Computed values

According to harmonic transition-state theory on r2SCAN+rVV10//rev-vdW-DF2, the reaction BO* → B* + O* on Mo(321) (remark: the same calculation in rev-vdW-DF2 missed its lab check on barriers) has a log10 of the rate constant of the forward reaction in s⁻¹ at 200 °C of 3.4, a log10 of the rate constant of the forward reaction in s⁻¹ at 300 °C of 5.0, a log10 of the rate constant of the forward reaction in s⁻¹ at 400 °C of 6.2 and a log10 of the reverse reaction rate per site in s⁻¹ at unit coverages and 300 °C of 4.9.
According to harmonic transition-state theory on RPBE//rev-vdW-DF2, SiH2F2* dissociation to SiHF2* + H* on Si-terminated PtSi(011) (cell axes ordered b < a < c) (remark: the reactant is unbound in this method, so this means little) has a log10 of the rate constant of the forward reaction in s⁻¹ at 200 °C of 8.8, a log10 of the rate constant of the forward reaction in s⁻¹ at 300 °C of 9.3 and a log10 of the rate constant of the forward reaction in s⁻¹ at 400 °C of 9.6.
At the harmonic transition-state theory on rev-vdW-DF2 level, Cl transfer to the surface, SiCl2OC(CH3)(CHC(CH3)(O))* → SiClOC(CH3)(CHC(CH3)(O))* + Cl*, on Si-terminated CoSi2(111) (remark: this method missed its lab check on barriers) shows a log10 of the rate constant of the forward reaction in s⁻¹ at 200 °C of 10.7, a log10 of the rate constant of the forward reaction in s⁻¹ at 300 °C of 11.1, a log10 of the rate constant of the forward reaction in s⁻¹ at 400 °C of 11.3 and a log10 of the reverse reaction rate per site in s⁻¹ at unit coverages and 300 °C of 11.9.
At the harmonic transition-state theory on optB88-vdW//rev-vdW-DF2 level, RuCl2(CO)3_ads + Zn(C2H5)_ads → Zn(C2H5)Cl_ads + RuCl(CO)3_ads over Ru(0001) (remark: the same calculation in rev-vdW-DF2 missed its lab check on barriers; only an estimate, as no saddle converged; a reactant or product has no intact minimum) shows a log10 of the forward rate constant in s⁻¹ at 200 °C, per site at unit coverages of 1.8, a log10 of the forward rate constant in s⁻¹ at 300 °C, per site at unit coverages of 3.6 and a log10 of the forward rate constant in s⁻¹ at 400 °C, per site at unit coverages of 4.9.
According to harmonic transition-state theory on RPBE//rev-vdW-DF2, the reaction CF4* → CF3* + F* on Rh(211) has a log10 of the rate constant of the forward reaction in s⁻¹ at 200 °C of -2.5, a log10 of the rate constant of the forward reaction in s⁻¹ at 300 °C of 0.3, a log10 of the rate constant of the forward reaction in s⁻¹ at 400 °C of 2.3, a log10 of the reverse reaction rate per site in s⁻¹ at unit coverages and 300 °C of -4.0 and a log10 of the reactive uptake coefficient per gas-surface collision at T = 300 °C of -15.3.
At the harmonic transition-state theory on optB88-vdW//rev-vdW-DF2 level, the decomposition of surface-bound WH2 to surface-bound WH and hydrogen adatom on W(110) (remark: the same calculation in rev-vdW-DF2 missed its lab check on barriers) shows a log10 of the rate constant of the forward reaction in s⁻¹ at 200 °C of 7.3, a log10 of the rate constant of the forward reaction in s⁻¹ at 300 °C of 8.4, a log10 of the rate constant of the forward reaction in s⁻¹ at 400 °C of 9.1 and a log10 of the reverse reaction rate per site in s⁻¹ at unit coverages and 300 °C of 10.4.
At the harmonic transition-state theory on optB88-vdW//rev-vdW-DF2 level, the reaction NH2NH* → NH2N* + H* on Ir(211) (remark: the same calculation in rev-vdW-DF2 missed its lab check on barriers) shows a log10 of the rate constant of the forward reaction in s⁻¹ at 200 °C of 2.8, a log10 of the rate constant of the forward reaction in s⁻¹ at 300 °C of 4.7, a log10 of the rate constant of the forward reaction in s⁻¹ at 400 °C of 6.1 and a log10 of the reverse reaction rate per site in s⁻¹ at unit coverages and 300 °C of -1.1.
At the harmonic transition-state theory on RPBE//rev-vdW-DF2 level, the elementary step SiI3* + * → SiI2* + I* on tetragonal MoSi2(112) with Si termination shows a log10 of the rate constant of the forward reaction in s⁻¹ at 200 °C of 8.6, a log10 of the rate constant of the forward reaction in s⁻¹ at 300 °C of 9.4 and a log10 of the rate constant of the forward reaction in s⁻¹ at 400 °C of 10.0.
At the harmonic transition-state theory on optB88-vdW//rev-vdW-DF2 level, the bond scission of adsorbed SiClOCH(CH3)2 that gives CH3CH(CH3)O* and SiCl* on Si-terminated C54-type TiSi2(111) (remark: the same calculation in rev-vdW-DF2 missed its lab check on barriers) shows a log10 of the rate constant of the forward reaction in s⁻¹ at 200 °C of 4.4, a log10 of the rate constant of the forward reaction in s⁻¹ at 300 °C of 5.7, a log10 of the rate constant of the forward reaction in s⁻¹ at 400 °C of 6.6 and a log10 of the reverse reaction rate per site in s⁻¹ at unit coverages and 300 °C of 8.8.
At the harmonic transition-state theory on r2SCAN+rVV10//rev-vdW-DF2 level, Al(CH3)F(ads) → Al(CH3)(ads) + F(ads) on RhAl(110) with mixed Al/Rh termination (remark: the same calculation in rev-vdW-DF2 missed its lab check on barriers) shows a log10 of the rate constant of the forward reaction in s⁻¹ at 200 °C of 3.9, a log10 of the rate constant of the forward reaction in s⁻¹ at 300 °C of 5.6, a log10 of the rate constant of the forward reaction in s⁻¹ at 400 °C of 6.7 and a log10 of the reverse reaction rate per site in s⁻¹ at unit coverages and 300 °C of 10.6.
At the harmonic transition-state theory on r2SCAN+rVV10//rev-vdW-DF2 level, the reaction CH2C(O)CHC(O)O* → CH2C(O)CHCO* + O* on Cu(111) (remark: the same calculation in rev-vdW-DF2 missed its lab check on barriers) shows a log10 of the rate constant of the forward reaction in s⁻¹ at 200 °C of -0.1, a log10 of the rate constant of the forward reaction in s⁻¹ at 300 °C of 2.4, a log10 of the rate constant of the forward reaction in s⁻¹ at 400 °C of 4.1 and a log10 of the reverse reaction rate per site in s⁻¹ at unit coverages and 300 °C of 10.8.
According to harmonic transition-state theory on r2SCAN+rVV10//rev-vdW-DF2, the reaction Ti(C2H5)Cl3* → TiCl3* + C2H5* on Al-terminated γ-TiAl(110) (remark: the same calculation in rev-vdW-DF2 missed its lab check on barriers; the slab's lower magnetic state isn't used) has a log10 of the rate constant of the forward reaction in s⁻¹ at 200 °C of 6.5, a log10 of the rate constant of the forward reaction in s⁻¹ at 300 °C of 7.8 and a log10 of the rate constant of the forward reaction in s⁻¹ at 400 °C of 8.7.